Simulation summary

When KCdTiCl6 (C2/c) is calculated with r²SCAN+U+rVV10, the energy above the convex hull is 16 meV/atom and the calculated density is 2.75 g/cc. We ran r2SCAN meta-GGA on Hf2CrPt9 (P4/mmm, no. 123) and found that its average QTAIM atomic volume of Hf is 11.2 Å^3, its average QTAIM atomic volume of Cr is 9.9 Å^3 and its average QTAIM atomic volume of Pt is 17.3 Å^3. When La6SiAs2Se3 (C2/m) is calculated with r²SCAN+rVV10, the unscreened intraband plasma energy is 3.57 eV, the minimum unscreened plasma energy over polarizations is 3.49 eV, the lowest bulk plasmon energy is 1.07 eV, the transparency bandwidth above the plasmon resonance is 0.00 eV, the αs (opaque sample) is 67 % and the light transmittance τv of a 10 nm layer is 58 %. When Fr2MnI6 (Fm-3m, no. 225) is calculated with r²SCAN+U+rVV10, the interband ε2 at 0.5 eV is 20, the interband ε2 at 0.75 eV is 14, the interband ε2 at 1 eV is 3.9, the interband ε2 at 1.25 eV is 1.3, the interband ε2 at 1.5 eV is 0.88 and the interband ε2 at 2 eV is 0.29.